Crystal & Symmetry & System & Functional & Result & measured \\
\hline
rhombohedral Dy2PdZn16(0001) surface & R3m & - & r2SCAN & adsorption energy of whole CH4 in r2SCAN -0.18 eV & - \\
MoSi2-type TaNi2(112) surface & - & no spin & r2SCAN & surface energy 2.6 J/m² & - \\
orthorhombic Fe3Pt4Ga(010) surface & Pmmm & - & r2SCAN & surface energy 2.0 J/m² & - \\
Cu2In2Te3S & C2 & interstitial Ni & the study of a defect in HSE06 (with r2SCAN+rVV10's lattice and size correction) & defect's donor level by HSE06, below the conduction-band bottom 0.27 eV; defect's deepest level by HSE06, from the nearer band edge 0.27 eV & - \\
stannite copper zinc silicon sulfide & - & no spin & r2SCAN & density 4.05 g/cm³; cohesive energy 3.89 eV/atom & Cu2ZnSiS4 (β, orthorhombic): density 3.981 g/cm³ (180 K, X-ray density) \\
hexagonal Na3Sr3GaSb4 & P63mc & - & HSE06 & net magnetic moment 0.0 μB per atom & - \\
Zr2TiC2 & C2/m & (001) surface & r2SCAN & work function 2.9 eV & - \\
monoclinic silver carbonate(10-1) surface & - & - & r2SCAN & ionization potential 4.9 eV & - \\
triclinic Cd23Be6GeSe30 & P1 & - & HSEsol & theoretical band gap with spin-orbit coupling 1.20 eV; density 5.58 g/cm³; energy above competing phases 35 meV/atom & - \\
LaScSi & I4/mmm & - & PBEsol & net magnetic moment 0.0 μB per atom & - \\
Hg6Cd30O32(PO4) & Cm & no spin & r2SCAN & volume 14 Å³ per atom & - \\
CrB-type tantalum monoboride(001) surface & - & - & r2SCAN & work function 3.6 eV & TaB (Cmcm): work function 2.9 eV \\
MgAlBO4 & Pnma & - & HSE06 & least vertical distance from the electrons' band to the next, near its edge, in HSE06, up to 5 eV 1.52 eV & - \\
MnP-type RhSb(001) surface & - & - & r2SCAN & surface energy 1.0 J/m² & - \\
ScMg2Ag & F-43m & (311) surface & r2SCAN & surface energy 1.2 J/m² & - \\
CsGa7 & R-3m & (0001) surface & r2SCAN & surface energy 0.4 J/m² & - \\